Simulation summary

According to r2SCAN, Si substituting for Al (site 2 of 5) in Ga3Al5P5As3 (Cm) (10% Si) has a length of lattice vector a of 25.51 angstrom, a cell parameter along the b axis of 3.930 angstrom, a unit-cell parameter c of 6.779 angstrom, a ⟨dNN⟩ (dopant site, 4-fold coordination) of 2.335 angstrom and a relative change in mean atomic volume of -0.689 %.
According to LDA, Co2NbMg (P4/mmm) has a net spin moment of 0.0 μ_B/atom.
At the r2SCAN level, the CrMoW2N4(11-20) surface (P-6m2) (4.2-Å-thick slab) shows a work function of 4.1 eV.
At the r2SCAN level, a neutral In vacancy in BaInGe (P3m1) (27-atom cell, from the pure elements) shows a formation energy of 1.1 eV.